Calculations on one impact of a neutral 15 eV Ar atom on bare non-crystalline Al2O3 (normal incidence, impact line 0.79 Å from an O atom 0.6 Å below the top and 0.88 Å from an Al atom 1.2 Å below the top, slab at 0 K) with RPBE on r2SCAN geometries (remark: not checked against measurements; one trajectory, not a mean; a learned potential made the glass) yield an E(relaxed slab) + E(departed species at rest) − E(initial slab) − E(free projectile) of 1.87 eV.
With PBEsol on r2SCAN geometries, we obtain for one impact of a neutral 25 eV Ar atom on α-cristobalite SiO2(101) with Si–H at a density of 4.9 nm⁻² (perpendicular incidence, path 0.66 Å from H lying 0.8 Å above the top and 1.16 Å from Si lying 0.5 Å below the top, slab temperature 0 K) (remark: not checked against measurements; an atom too slow to escape was removed all the same; one trajectory, not a mean) an E(relaxed slab) + E(departed species at rest) − E(initial slab) − E(free projectile) of 4.35 eV.
Calculations on one impact of a neutral 5 eV O atom on NH2- and NH-terminated a-Si3N4 (rearranged structure) (normal incidence, impact line 1.12 Å from a N atom 4.2 Å below the top and 0.41 Å from a Si atom 5.2 Å below the top, slab at 0 K) with PBEsol on r2SCAN geometries (remark: not checked against measurements; one trajectory, not a mean; a learned potential made the glass) yield a lasting ΔE: relaxed slab with O and whatever it lost, at rest, minus pristine slab and free O of -2.21 eV.
With PBEsol on r2SCAN geometries, we obtain for one impact of a neutral 25 eV F atom on Si(100)-(2×1), with one Cl on each dimer atom (incident along the normal, aimed at a point 0.1 Å from the highest Si atom, on a line that passes 0.75 Å from Cl 1.9 Å above the top and 0.10 Å from Si at the top, slab at 0 K) (remark: not checked against measurements; one trajectory, not a mean) a lasting ΔE: relaxed slab with F and whatever it lost, at rest, minus pristine slab and free F of 0.68 eV.